{"formula": "SnFeLa3", "sg": "Pm-3m, No. 221", "xc": "r²SCAN", "reflectance at a wavelength of 450 nm [%]": 50, "reflectance at a wavelength of 550 nm [%]": 52, "reflectance at a wavelength of 633 nm [%]": 49, "reflectance at a wavelength of 650 nm [%]": 49}
{"formula": "Rh3B2", "sg": "R-3c, No. 167", "xc": "r²SCAN", "reflectance at a wavelength of 450 nm [%]": 35, "reflectance at a wavelength of 550 nm [%]": 52, "reflectance at a wavelength of 633 nm [%]": 60, "reflectance at a wavelength of 650 nm [%]": 60}
{"formula": "InDy3N", "sg": "Pm-3m, No. 221", "xc": "r²SCAN", "reflectance at a wavelength of 450 nm [%]": 50, "reflectance at a wavelength of 550 nm [%]": 58, "reflectance at a wavelength of 633 nm [%]": 58, "reflectance at a wavelength of 650 nm [%]": 57}
{"formula": "Al2Pd", "sg": "Fm-3m, No. 225", "xc": "r²SCAN", "reflectance at a wavelength of 450 nm [%]": 41, "reflectance at a wavelength of 550 nm [%]": 87, "reflectance at a wavelength of 633 nm [%]": 91, "reflectance at a wavelength of 650 nm [%]": 92}
{"formula": "Ni9Fe2Cr", "sg": "P4/mmm, No. 123", "xc": "r²SCAN", "reflectance at a wavelength of 450 nm [%]": 65, "reflectance at a wavelength of 550 nm [%]": 67, "reflectance at a wavelength of 633 nm [%]": 69, "reflectance at a wavelength of 650 nm [%]": 69}
{"formula": "AuCu4Th", "sg": "F-43m, No. 216", "xc": "r²SCAN", "reflectance at a wavelength of 450 nm [%]": 56, "reflectance at a wavelength of 550 nm [%]": 63, "reflectance at a wavelength of 633 nm [%]": 58, "reflectance at a wavelength of 650 nm [%]": 57}
{"formula": "Ti3CBi", "sg": "Cmcm, No. 63", "xc": "r²SCAN", "reflectance at a wavelength of 450 nm [%]": 43, "reflectance at a wavelength of 550 nm [%]": 45, "reflectance at a wavelength of 633 nm [%]": 47, "reflectance at a wavelength of 650 nm [%]": 47}
{"formula": "Sm9Sb5O5", "sg": "P4/n, No. 85", "xc": "r²SCAN", "reflectance at a wavelength of 450 nm [%]": 36, "reflectance at a wavelength of 550 nm [%]": 37, "reflectance at a wavelength of 633 nm [%]": 33, "reflectance at a wavelength of 650 nm [%]": 32}
{"formula": "Zn2CaBaGe2", "sg": "P-3m1, No. 164", "xc": "r²SCAN", "reflectance at a wavelength of 450 nm [%]": 43, "reflectance at a wavelength of 550 nm [%]": 49, "reflectance at a wavelength of 633 nm [%]": 53, "reflectance at a wavelength of 650 nm [%]": 54}
{"formula": "Ag3O", "sg": "P-31m, No. 162", "xc": "r²SCAN", "reflectance at a wavelength of 450 nm [%]": 43, "reflectance at a wavelength of 550 nm [%]": 39, "reflectance at a wavelength of 633 nm [%]": 39, "reflectance at a wavelength of 650 nm [%]": 39}
{"formula": "Bi4Mg6Ba", "sg": "I4/mmm, No. 139", "xc": "r2SCAN+rVV10", "reflectance at a wavelength of 450 nm [%]": 42, "reflectance at a wavelength of 550 nm [%]": 45, "reflectance at a wavelength of 633 nm [%]": 50, "reflectance at a wavelength of 650 nm [%]": 50}
{"formula": "ZnAu6Pd5", "sg": "Cmmm, No. 65", "xc": "r²SCAN", "reflectance at a wavelength of 450 nm [%]": 52, "reflectance at a wavelength of 550 nm [%]": 56, "reflectance at a wavelength of 633 nm [%]": 61, "reflectance at a wavelength of 650 nm [%]": 62}
{"formula": "Mo5NbTa4", "sg": "P4/mmm, No. 123", "xc": "r²SCAN", "reflectance at a wavelength of 450 nm [%]": 51, "reflectance at a wavelength of 550 nm [%]": 51, "reflectance at a wavelength of 633 nm [%]": 55, "reflectance at a wavelength of 650 nm [%]": 56}
{"formula": "Sn4Cu3PtLa2", "sg": "P-4m2, No. 115", "xc": "r²SCAN", "reflectance at a wavelength of 450 nm [%]": 47, "reflectance at a wavelength of 550 nm [%]": 54, "reflectance at a wavelength of 633 nm [%]": 55, "reflectance at a wavelength of 650 nm [%]": 54}
{"formula": "Co2Ti2Zr", "sg": "Cmc21, No. 36", "xc": "r²SCAN", "reflectance at a wavelength of 450 nm [%]": 54, "reflectance at a wavelength of 550 nm [%]": 54, "reflectance at a wavelength of 633 nm [%]": 55, "reflectance at a wavelength of 650 nm [%]": 54}
{"formula": "SnCuRhSc", "sg": "F-43m, No. 216", "xc": "r²SCAN", "reflectance at a wavelength of 450 nm [%]": 43, "reflectance at a wavelength of 550 nm [%]": 39, "reflectance at a wavelength of 633 nm [%]": 54, "reflectance at a wavelength of 650 nm [%]": 55}